First-principles data

1. [Fe(C4H5NO4)(H2O)3]⁺ cation in water, octahedral, sextet, ligand bound by 1 amine N and 2 carboxyl O; ligand, in any protonation state: iminodiacetate: B3LYP-D4/C-PCM with 12 explicit outer waters number of hydrogen bonds donated to outer-sphere water molecules 7, number of HOH···solute hydrogen bonds from the outer waters 4